DFT results

Q: What does HSE06 give for Ag2CdGeSe3Te [Cm] (-1% uniaxial strain along [100])?
A: The calculated smallest direct gap is 0.780 eV, the energy relative to the unstrained cell is 0.466 meV/atom and the uniaxial stress, positive in tension is -0.495 GPa.

Task: estimate the r²SCAN result for TiW2Mo4Al [R3m, rhombohedral] (+1% uniaxial strain along [0001]).
Answer: volume 16 Å³ per atom

Q: What does PET-OMAD-S (machine-learned potential) give for Ta3W13 [Amm2, orthorhombic]?
A: The shear modulus (Hill average) is 105.0 GPa, the Young's modulus (Hill average) is 278.9 GPa, the Poisson's ratio (Hill average) is 0.328, the longitudinal speed of sound in a polycrystal is 4.647 km/s, the transverse speed of sound in a polycrystal is 2.351 km/s and the elastic Debye temperature is 311.2 K.

Q: What does SevenNet-0+D3(BJ) (machine-learned potential) give for C4H10F4GeS2 [P21/c, monoclinic] (at 1.5 GPa) (remark: without LO-TO splitting)?
A: The highest zone-center phonon is 3112 cm⁻¹.

Task: estimate the MACE-MPA-0 (machine-learned potential) result for CoPtCuAl6 [P4mm, tetragonal].
Answer: elastic constant C44 46.11 GPa, Poisson's ratio (Hill average) 0.308, longitudinal speed of sound in a polycrystal 5.925 km/s, transverse speed of sound in a polycrystal 3.121 km/s and elastic Debye temperature 410.5 K

Task: estimate the SCAN result for NaPbCoH6 [F-43m, cubic].
Answer: hole mass (harmonic mean over directions) 1.498 m_e

Q: What does PBEsol give for In4Al3P5As2 [R3m] (+3% uniaxial strain along [11-20])?
A: The volume is 24 Å³ per atom.

Task: estimate the Stillinger-Weber (force field) result for Hg6S2Se3Te [Pm, monoclinic].
Answer: lowest optical phonon at the zone centre (negative if imaginary) 38.00 cm⁻¹

Q: What does r²SCAN give for W3TaS6Se2 [P3m1] (remark: doubtful: it includes the strain energy of another functional's geometry)?
A: The formation energy is -0.9 eV per atom.

Task: estimate the HISS+SOC result for AgAuNiSb [P3m1, trigonal].
Answer: density of states within about 0.2 eV of the Fermi level 0.309 states/eV per atom and mean Fermi velocity 7.867 10⁵ m/s

Task: estimate the PBE0-1/3 result for lithium orthoarsenate [P-43n, cubic] (+1.5% biaxial strain in the (001) plane).
Answer: onset of strong absorption (10 per μm) 8.318 eV, reflectance at 589 nm 5.268 %, refractive index at 589 nm 1.596, extinction coefficient at 589 nm 0.000, refractive index at 193 nm 1.740 and extinction coefficient at 193 nm 0.000

Task: estimate the PET-OMat-S (machine-learned potential) result for V10Ru [C2/m] (+2% biaxial strain in the (001) plane).
Answer: energy relative to the unstrained cell 4.194 meV/atom and mean in-plane stress, positive in tension 2.695 GPa

Q: What does SOGGA11 give for CGeSi3 [C2/m]?
A: The formation energy is 0.3 eV per atom.

Task: estimate the r²SCAN result for B2Al2P3Sb [Cm, monoclinic].
Answer: formation energy -0.2 eV per atom

Q: What does SevenNet-0 (machine-learned potential) give for VPt4Ni3Si4 [Pm, monoclinic]?
A: The lowest optical phonon at the zone centre (negative if imaginary) is 46.21 cm⁻¹.

Q: What does r²SCAN give for IrNiSi [P4/nmm, tetragonal]?
A: The lattice constant a is 3.511 Å, the lattice constant c is 5.980 Å, the density is 12.57 g/cm³ and the mean distance to the nearest neighbour is 2.330 Å.